Compound & Symmetry & Functional & Mixing energy relative to TaNbAs4 and TaNbP4 in the Cm structure [meV/atom] \\
\hline
As2NbP2Ta & P1 & HSE06 & 20.34 \\